GaAl2N3 in No. 156, neutral N vacancy (VN) (site 1 of 6), 48-site supercell by PBE -> average nearest-neighbor outward relaxation at the defect site -0.062 Å, maximum displacement of a host atom from its unrelaxed position 0.090 Å
Ta6C2N in No. 149, neutral C vacancy (VC) (site 1 of 2), 27-site supercell by r2SCAN -> average nearest-neighbor outward relaxation at the defect site -0.007 Å, maximum displacement of a host atom from its unrelaxed position 0.031 Å
W2MoGe2Si4 in No. 8, neutral W vacancy (VW) (next to 5 Ge and 5 Si), 27-site supercell by PBE -> average nearest-neighbor outward relaxation at the defect site -0.051 Å, maximum displacement of a host atom from its unrelaxed position 0.129 Å
TiMoS2Se2 in No. 156, neutral Se vacancy (VSe) (next to 3 Mo), 24-site supercell by r²SCAN+D3(BJ) -> average nearest-neighbor outward relaxation at the defect site -0.026 Å, maximum displacement of a host atom from its unrelaxed position 0.044 Å
In4GaP2Sb3 in Cm, neutral P vacancy (next to 4 In), 30-atom cell by PBE -> average nearest-neighbor outward relaxation at the defect site -0.122 Å, maximum displacement of a host atom from its unrelaxed position 0.608 Å
face-centered cubic elemental ruthenium, neutral single vacancy (VRu), 27-site supercell by PBE -> average nearest-neighbor outward relaxation at the defect site 0.031 Å, maximum displacement of a host atom from its unrelaxed position 0.031 Å
H4FeO2Cl2 in No. 12, neutral H vacancy (VH), 36-site supercell by PBE -> average nearest-neighbor outward relaxation at the defect site 0.085 Å, maximum displacement of a host atom from its unrelaxed position 0.268 Å
Ru3Pt in Pm-3m, neutral Pt-on-Ru antisite, 32-atom cell by PBEsol -> average nearest-neighbor outward relaxation at the defect site 0.025 Å, maximum displacement of a host atom from its unrelaxed position 0.027 Å
NaSbO2 in C2/c, neutral Na vacancy, 32-atom cell by r2SCAN -> average nearest-neighbor outward relaxation at the defect site 0.133 Å, maximum displacement of a host atom from its unrelaxed position 0.303 Å
AlCu in No. 166, neutral Al vacancy (VAl), 32-site supercell by PBE -> average nearest-neighbor outward relaxation at the defect site -0.020 Å, maximum displacement of a host atom from its unrelaxed position 0.061 Å
dilithium chromate in No. 63, neutral Li vacancy (VLi) (6-fold site), 28-site supercell by PBEsol -> average nearest-neighbor outward relaxation at the defect site 0.093 Å, maximum displacement of a host atom from its unrelaxed position 0.103 Å
Al4GeO8 in No. 12, neutral Al vacancy (VAl) (4-fold site), 26-site supercell by r2SCAN -> average nearest-neighbor outward relaxation at the defect site 0.149 Å, maximum displacement of a host atom from its unrelaxed position 0.270 Å